| formula | space group | case | theory | remark | EA [eV] |
|---|---|---|---|---|---|
| beta-HgS | F4̄3m | (110) surface, 10.4 Å thick film | WC | - | 4.5 |
| MgV2O6 | C2/m | (010) surface, 3.5 Å film | DFT (PBEsol) | - | 5.0 |
| WPBr | R3m | sheet, 1 layer | DFT (LDA) | doubtful | 5.8 |
| Na3Li3Sb2 | P3m1 | (11-20) surface, 12.7 Å film | HSE06@PBE | - | 2.6 |
| tetragonal BaCdAsF | P4/nmm | (100) surface, 6.6 Å thick film | DFT (PBEsol) | - | 2.9 |
| BaNCSCl | P21/m | (010) surface, 9.3 Å film | LAK | - | 1.4 |
| tetragonal ordered Hf₀.₅Zr₀.₅O₂ | I4₁/a | (110) surface, 7.1 Å thick film | HSE06@PBE | - | 1.4 |
| orthorhombic ordered In₀.₂Ga₀.₄Al₀.₄As | Imm2 | (010) surface, 4.0 Å thick film | RPBE | - | 3.4 |
| ordered Sb₂Te₁.₅S₁.₅ | - | nanosheet | HSE06@PBE | - | 4.1 |
| B₆C₃SeS₂ | - | nanosheet | SCAN | doubtful | 3.3 |
| rhombohedral ordered HgS₀.₆Te₀.₄ | R3m | (112̄0) surface, 8.8 Å thick film | DFT (r2SCAN) | - | 4.3 |
| monoclinic GeSiN₂O | P2₁ | (100) surface, 4.8 Å thick film | PBE+D3(BJ) | - | 4.1 |